Computed values

Within r²SCAN, a neutral Mo vacancy in ZrMoO4 (Cmmm) (24-atom cell) is found to have an average outward displacement of the defect's nearest neighbors of 0.258 Å and a displacement d_max of the most displaced host atom of 0.396 Å.
Neutral Ag on the La site in lanthanum rhodium silver arsenide (La2Rh4AgAs3) (P-4m2) (periodic cell with 30 atoms) was studied in r²SCAN, where its average outward displacement of the defect's nearest neighbors equals -0.071 Å and its displacement d_max of the most displaced host atom equals 1.580 Å.
A neutral In vacancy (site 2 of 6) in In6NP2As3 (P1) (periodic cell with 24 atoms) was studied in r²SCAN, where its average outward displacement of the defect's nearest neighbors equals -0.198 Å and its displacement d_max of the most displaced host atom equals 0.405 Å.
Within r²SCAN, neutral In on the Sc site in intermetallic ScPd5In4 (P4/mmm) (periodic cell with 40 atoms) is found to have an average outward displacement of the defect's nearest neighbors of 0.038 Å and a displacement d_max of the most displaced host atom of 0.039 Å.
Within r²SCAN, neutral Cd on the Sb site in sodium cadmium antimonide (NaCdSb) (P4/nmm) (periodic cell with 24 atoms) is found to have an average outward displacement of the defect's nearest neighbors of -0.022 Å and a displacement d_max of the most displaced host atom of 0.101 Å.
Neutral As on the Ga site (next to 2 As and 2 Sb) in ordered Ga0.25Al0.75As0.625Sb0.375 (Cm) (periodic cell with 32 atoms) was studied in r²SCAN, where its average outward displacement of the defect's nearest neighbors equals 0.131 Å and its displacement d_max of the most displaced host atom equals 0.404 Å.
Within r²SCAN, a neutral Hf vacancy (next to 4 Cu and 9 Hf) in intermetallic Hf4RhCu (P4/mmm) (periodic cell with 24 atoms) is found to have an average outward displacement of the defect's nearest neighbors of -0.124 Å and a displacement d_max of the most displaced host atom of 0.370 Å.
A neutral Cu vacancy in Au4Cu (C2/m) (30-atom cell) was studied in r²SCAN, where its average outward displacement of the defect's nearest neighbors equals -0.013 Å and its displacement d_max of the most displaced host atom equals 0.046 Å.
A neutral N vacancy (next to 6 Zr) in zirconium titanium nitride (Zr4Ti3N7) (P-1) (periodic cell with 28 atoms) was studied in r²SCAN, where its average outward displacement of the defect's nearest neighbors equals 0.031 Å and its displacement d_max of the most displaced host atom equals 0.035 Å.
A neutral Si vacancy (4-fold site) in CaNiSi3 (I4mm) (25-atom cell) was studied in r²SCAN, where its average outward displacement of the defect's nearest neighbors equals 0.040 Å and its displacement d_max of the most displaced host atom equals 0.116 Å.
Neutral Ge on the Si site (site 1 of 5) in ordered RuGe0.125Si0.875 (P4/mmm) (periodic cell with 32 atoms) was studied in r²SCAN, where its average outward displacement of the defect's nearest neighbors equals 0.024 Å and its displacement d_max of the most displaced host atom equals 0.025 Å.
Within r²SCAN, neutral Y on the Pd site (site 1 of 3) in yttrium palladium gallium germanide (Y2Pd4Ga3Ge) (P-4m2) (periodic cell with 30 atoms) is found to have an average outward displacement of the defect's nearest neighbors of 0.282 Å and a displacement d_max of the most displaced host atom of 0.300 Å.
Neutral Co on the As site in CoAsO4 (Pnc2) (periodic cell with 48 atoms) was studied in r²SCAN, where its average outward displacement of the defect's nearest neighbors equals 0.039 Å and its displacement d_max of the most displaced host atom equals 0.070 Å.
A neutral Ti vacancy in intermetallic TiMo5Pt2 (P-4m2) (periodic cell with 32 atoms) was studied in r²SCAN, where its average outward displacement of the defect's nearest neighbors equals -0.045 Å and its displacement d_max of the most displaced host atom equals 0.111 Å.
A neutral Au vacancy (6-fold site) in intermetallic La3Au8In3 (C2/m) (periodic cell with 28 atoms) was studied in r²SCAN, where its average outward displacement of the defect's nearest neighbors equals -0.277 Å and its displacement d_max of the most displaced host atom equals 0.868 Å.
A neutral Pb vacancy (site 3 of 3) in Pb3Sn2Se4Te (Cm) (30-atom cell) was studied in r²SCAN, where its average outward displacement of the defect's nearest neighbors equals 0.074 Å and its displacement d_max of the most displaced host atom equals 0.265 Å.
A neutral In vacancy (site 1 of 7) in ordered In0.875Ga0.125Te0.375Se0.625 (P3m1) (periodic cell with 48 atoms) was studied in r²SCAN+D3(BJ), where its average outward displacement of the defect's nearest neighbors equals -0.008 Å and its displacement d_max of the most displaced host atom equals 1.027 Å.
Within r²SCAN, a neutral C vacancy (site 3 of 3) in ordered Zr0.25Ti1.75C (Pm) (periodic cell with 36 atoms) is found to have an average outward displacement of the defect's nearest neighbors of 0.038 Å and a displacement d_max of the most displaced host atom of 0.110 Å.
Neutral Al on the Y site in yttrium scandium aluminum nitride (YSc2AlN4) (R-3m) (periodic cell with 32 atoms) was studied in r²SCAN, where its average outward displacement of the defect's nearest neighbors equals -0.114 Å and its displacement d_max of the most displaced host atom equals 0.114 Å.
Within GGA-PBEsol, neutral Mn on the Hf site in intermetallic Hf2MnNi9 (P4/mmm) (periodic cell with 48 atoms) is found to have an average outward displacement of the defect's nearest neighbors of -0.056 Å and a displacement d_max of the most displaced host atom of 0.058 Å.
Within r²SCAN, a neutral Sr vacancy in strontium calcium platinum silicide (Sr2CaPt7Si2) (C2/m) (periodic cell with 36 atoms) is found to have an average outward displacement of the defect's nearest neighbors of -0.048 Å and a displacement d_max of the most displaced host atom of 0.431 Å.
Within r²SCAN, a neutral Fe vacancy (site 2 of 3) in intermetallic Mn2Fe3Ga3 (Pmmm) (periodic cell with 32 atoms) is found to have an average outward displacement of the defect's nearest neighbors of -0.012 Å and a displacement d_max of the most displaced host atom of 0.037 Å.
A neutral S-on-Zn antisite in Zn4SSe3 (P-43m) (32-atom cell) was studied in HSE, where its average outward displacement of the defect's nearest neighbors equals 0.123 Å and its displacement d_max of the most displaced host atom equals 0.336 Å.
Within r²SCAN, a neutral Te vacancy (3-fold site) in lanthanum zirconium telluride (LaZrTe3) (C2/m) (periodic cell with 30 atoms) is found to have an average outward displacement of the defect's nearest neighbors of 0.063 Å and a displacement d_max of the most displaced host atom of 0.197 Å.